With DFT (r2SCAN), we obtain for an O atom (neighbours Zn at 1.94 Å (which has 4 O), Zn at 1.95 Å (5 O), In at 2.08 Å (6 O), In at 2.45 Å (6 O)) in amorphous In-Ga-Zn-O (In:Ga:Zn = 3:1:1) (defect-free quenched configuration #6) (remark: not checked against measurements; a learned potential made the glass) an O 1s XPS binding energy shift (initial-state approximation) referenced to the mean of all O sites in the defect-free film of -0.30 eV.